| formula | system | method | remark | result |
|---|---|---|---|---|
| aqueous reaction H13FSi9 (SMILES F[Si]12[SiH2][SiH]3[SiH2][SiH]([SiH2][SiH]1[SiH2]3)[SiH2]2) + H2O2 → H13FOSi9 (SMILES F[Si]12O[SiH2][SiH]3[SiH2][SiH]([SiH2][SiH]1[SiH2]3)[SiH2]2) + H2O | undissociated solutes at 1 mol L⁻¹ in pure water, no explicit solvent molecules | DLPNO-CCSD(T)/CBS//B3LYP-D4 plus ωB97M-V/SMD solvation | checked against only a few measurements | Gibbs free energy change for the reaction at 25 °C -514.0 kJ/mol |
| aqueous reaction Si(CH3)2(OCH2CH3)(CH2OC(O)(C(CH3)(=CH2))) + H2O → Si(OH)(CH3)2(CH2OC(O)(C(CH3)(=CH2))) + CH3CH2OH | undissociated solutes at 1 mol L⁻¹ in pure water, no explicit solvent molecules | ωB97M-V/C-PCM//B3LYP-D4 | checked against only a few measurements | Gibbs free energy change for the reaction at 25 °C -12.3 kJ/mol |
| aqueous reaction H2O + H16Si10 (SMILES [SiH2]1[SiH]2[SiH2][SiH]3[SiH2][SiH]1[SiH2][SiH]([SiH2]2)[SiH2]3) → H16OSi10 (SMILES O[Si]12[SiH2][SiH]3[SiH2][SiH]([SiH2][SiH]([SiH2]3)[SiH2]1)[SiH2]2) + H2 | undissociated solutes at 1 mol L⁻¹ in pure water, no explicit solvent molecules | r²SCAN-D4/SMD//B3LYP-D4 | checked against only a few measurements | Gibbs free energy change for the reaction at 25 °C -42.5 kJ/mol |
| aqueous reaction H2SO4 + In(OH)2(OIn(OH)2(H2O))(H2O) → S(O)2(OH)(OIn(OH)2(H2O)) + In(OH)3(H2O) | undissociated solutes at 1 mol L⁻¹ in pure water, no explicit solvent molecules | PBE0-D3(BJ)/SMD//B3LYP-D4 | checked against only a few measurements | Gibbs free energy change for the reaction at 25 °C -53.3 kJ/mol |
| reaction of H2O2 with Zr(OH)3(OZrF3) in water to give ZrF3(OOH) and Zr(OH)4 | undissociated solutes at 1 mol L⁻¹ in pure water, no explicit solvent molecules | LC-ωPBE-D3(BJ)/SMD//B3LYP-D4 | checked against only a few measurements | Gibbs free energy change for the reaction at 25 °C 12.9 kJ/mol |
| aqueous reaction H3PO4 + [Si(OH)3(OAl(OH)3)]⁻ → Si(OH)3(OP(O)(OH)2) + [Al(OH)4]⁻ | undissociated solutes at 1 mol L⁻¹ in pure water, no explicit solvent molecules | ωB97M-V/SMD//B3LYP-D4 | checked against only a few measurements | Gibbs free energy change for the reaction at 25 °C 31.3 kJ/mol; ΔE_rxn (electronic) 35.7 kJ/mol |
| the aqueous reaction H3PO4 + GeH(OH)(GeH3)2 → H2O + P(O)(OH)2(OGeH(GeH3)2) | undissociated molecules at 1 mol/L in pure water, no explicit solvent | PBE0-D3(BJ)/SMD//B3LYP-D4 | checked against only a few measurements | Gibbs free energy change for the reaction at 25 °C -13.5 kJ/mol |
| aqueous reaction HF + H11N7Si4 (SMILES N[Si]12N[SiH]3N[SiH](N[SiH](N3)N1)N2) → H12FN7Si4 (SMILES N[SiH]1N[SiH]2N[SiH](N1)N[Si](N)(F)N2) | undissociated solutes at 1 mol L⁻¹ in pure water, no explicit solvent molecules | DLPNO-CCSD(T)/CBS//B3LYP-D4 plus ωB97M-V/SMD solvation | checked against only a few measurements; the continuum hydrates HF too weakly | Gibbs free energy change for the reaction at 25 °C -133.7 kJ/mol |
| the aqueous reaction CH3C(O)OOH + SiH(OH)(PH2)(SiH3) → CH3COOH + Si(OH)2(PH2)(SiH3) | undissociated molecules at 1 mol/L in pure water, no explicit solvent | r²SCAN-D4/SMD//B3LYP-D4 | checked against only a few measurements | Gibbs free energy change for the reaction at 25 °C -427.0 kJ/mol |
| aqueous reaction CH3C(O)OOH + H16OSi10 (SMILES O[SiH]1[SiH]2[SiH2][SiH]3[SiH2][SiH]([SiH2]2)[SiH2][SiH]1[SiH2]3) → CH3COOH + H16O2Si10 (SMILES O[Si]1(O)[SiH]2[SiH2][SiH]3[SiH2][SiH]([SiH2]2)[SiH2][SiH]1[SiH2]3) | undissociated solutes at 1 mol L⁻¹ in pure water, no explicit solvent molecules | LC-ωPBE-D3(BJ)/SMD//B3LYP-D4 | checked against only a few measurements | Gibbs free energy change for the reaction at 25 °C -437.3 kJ/mol |
| the aqueous reaction SiF(NH2)2(NHSiH3) + H2O2 → SiH3(NH2) + SiF(NH2)2(OOH) | undissociated molecules at 1 mol/L in pure water, no explicit solvent | LC-ωPBE-D3(BJ)/SMD//B3LYP-D4 | checked against only a few measurements | Gibbs free energy change for the reaction at 25 °C -12.0 kJ/mol |
| reaction of HBr with S(GeH3)(GeH2OH) in water to give GeH2Br(OH) and SH(GeH3) | undissociated solutes at 1 mol L⁻¹ in pure water, no explicit solvent molecules | r²SCAN-D4/SMD//B3LYP-D4 | checked against only a few measurements | Gibbs free energy change for the reaction at 25 °C -37.7 kJ/mol |
| reaction of H2O with SiH2(OH)(SiH3) in water to give SiH2(OH)2 and SiH4 | undissociated solutes at 1 mol L⁻¹ in pure water, no explicit solvent molecules | PBE0-D3(BJ)/SMD//B3LYP-D4 | checked against only a few measurements | Gibbs free energy change for the reaction at 25 °C -98.7 kJ/mol |
| reaction of H2O with Si(GeH3)(SiH3)2(SiH2OH) in water to give SiH2(OH)2 and SiH(GeH3)(SiH3)2 | undissociated solutes at 1 mol L⁻¹ in pure water, no explicit solvent molecules | LC-ωPBE-D3(BJ)/SMD//B3LYP-D4 | checked against only a few measurements | Gibbs free energy change for the reaction at 25 °C -87.3 kJ/mol |
| reaction of H2O with In(OH)2(AsH2)(H2O) in water to give AsH3 and In(OH)3(H2O) | undissociated solutes at 1 mol L⁻¹ in pure water, no explicit solvent molecules | PBE0-D3(BJ)/SMD//B3LYP-D4 | checked against only a few measurements | Gibbs free energy change for the reaction at 25 °C 50.1 kJ/mol |
| reaction of SiF(SiH3)3 with H2O2 in water to give SiF(SiH3)2(OSiH3) and H2O | undissociated solutes at 1 mol L⁻¹ in pure water, no explicit solvent molecules | DLPNO-CCSD(T)/CBS//B3LYP-D4 plus ωB97M-V/SMD solvation | checked against only a few measurements | Gibbs free energy change for the reaction at 25 °C -526.7 kJ/mol |